DFT results

compound & space group & system & functional & maximum site-projected spin moment [μ_B] \\
\hline
RbMn$_{3}$TaO$_{9}$ & P$\bar{6}$c2 & - & PBE+U & 3.150 \\
MnNiCl4 & Cmmm & +1.5% shear strain between [001] and [010] & HSE & 4.528 \\
LiNiSn$_{4}$ & I4/mcm & - & GGA-PBE & 0.000 \\
GdFe$_{6}$Al$_{6}$ & Immm & - & PBE+U & 7.000 \\